We ran PBE+D3 on AlBNP (P-6m2) and found that its cell volume per atom is 14.6 Å³ per atom.